Computed values

compound; theory; computed minimum direct band gap (G0W0+SOC) [eV]; computed G₀W₀+SOC gap difference E_g(direct) − E_g(fundamental) [eV]
cubic KAlO2; G0W0@r²SCAN; 6.07; 0.00